First-principles data

Q: What does transition-state theory on rev-vdW-DF2//r²SCAN+rVV10 give for the reaction Si2Cl6 → Si2Cl6* (between the inhibitors) at a full inhibitor layer of (dimethylamino)trimethylsilane (bound by SiMe3(NMe2) → SiC5H14N* + ½ H2; 2.0 per nm²) on bare W(110) (1.48 nm² cell, gas at 10 Pa) (remark: not checked against measurements; from a constrained structure, not a true saddle; the inhibitors move aside, over an unknown barrier; the top may be a constrained point on the way into the layer; with estimated vibrations)?
A: The log k (base 10, k in s⁻¹) for the surface reaction from the adsorbed state at 400 °C is 2.4.

Q: What does transition-state theory on rev-vdW-DF2//r²SCAN+rVV10 give for the reaction N-H* + Ru(tmm)(CO)3 → N-Ru(CO)3(tmm·H)* (Ru(tmm)(CO)3 = tricarbonyl(trimethylenemethane)ruthenium) at a full inhibitor layer of acetylacetone (enol) (bound by Hacac + NH2* → C5H7O2* + NH3; 3.4 per nm²), less one molecule per cell, on a-Si3N4 with an areal density of 4.3 per nm² for NH2 and 4.3 per nm² for NH (1.16 nm² periodic slab, gas held at 10 Pa) (remark: not checked against measurements; its edge-sharing tetrahedra may be unusually reactive; one patch of a glass that a learned potential made; the slab has a lower form; with estimated vibrations)?
A: The log k (base 10, k in s⁻¹) for the surface reaction from the adsorbed state at 250 °C is -13.5.

Q: What does transition-state theory on ωB97M-V//r²SCAN+rVV10 give for the reaction O-H* + Ru(tmm)(CO)3 → O-Ru(CO)3(tmm·H)* (Ru(tmm)(CO)3 = tricarbonyl(trimethylenemethane)ruthenium) at a full inhibitor layer of acetylacetone (enol) (bound by Hacac + OH* → C5H7O2* + H2O; 3.3 per nm²) on amorphous HfO2 with 6.7 OH per nm² (1.19 nm² cell, gas at 10 Pa) (remark: not checked against measurements; a higher saddle may lie on the way; a surface atom is drawn up, over an unknown barrier; an unconfirmed saddle; one patch of a glass that a learned potential made; with estimated vibrations)?
A: The log k (base 10, k in s⁻¹) for the surface reaction from the adsorbed state at 250 °C is -22.0.

Task: estimate the transition-state theory on rev-vdW-DF2//r²SCAN+rVV10 result for the reaction O-H* + RuCp2 → O-Ru(C5H5)* + CpH (RuCp2 = bis(cyclopentadienyl)ruthenium) at a full inhibitor layer of butylphosphonic acid (bound by BuPO3H2 + OH* → PC4H10O3* + H2O; 3.4 per nm²), less one molecule per cell, on amorphous SiO2 with 4.1 OH/nm² (1.45 nm² periodic slab, gas held at 10 Pa) (remark: not checked against measurements; an unconfirmed saddle; one patch of a glass that a learned potential made; the slab has a lower form; with estimated vibrations).
Answer: log k (base 10, k in s⁻¹) for the surface reaction from the adsorbed state at 250 °C -10.7

Task: estimate the transition-state theory on ωB97M-V//r²SCAN+rVV10 result for the reaction Mo(CO)6 → Mo(CO)5* + CO at a full inhibitor layer of benzenethiol (bound by PhSH + OH* → C6H5S* + H2O; 2.7 per nm²), less one molecule per cell, on amorphous Al2O3 with 7.2 OH/nm² (1.11 nm² periodic slab, gas held at 10 Pa) (remark: not checked against measurements; one patch of a glass that a learned potential made; the slab has a lower form; with estimated vibrations).
Answer: log k (base 10, k in s⁻¹) for the surface reaction from the adsorbed state at 250 °C -1.9

Task: estimate the transition-state theory on optB88-vdW//r²SCAN+rVV10 result for the reaction [C5H14NSi]* + RuCpEt(CO)2 → Et* + [C5H14NSi]Ru(C5H5)(CO)2* (RuCpEt(CO)2 = dicarbonyl(cyclopentadienyl)(ethyl)ruthenium) at a full inhibitor layer of (dimethylamino)trimethylsilane (bound by SiMe3(NMe2) → SiC5H14N* + ½ H2; 1.9 per nm²) on Ru (0001), bare (1.57 nm² periodic slab, gas held at 10 Pa) (remark: not checked against measurements; from a constrained structure, not a true saddle; with estimated vibrations).
Answer: log k (base 10, k in s⁻¹) for the surface reaction from the adsorbed state at 250 °C -17.9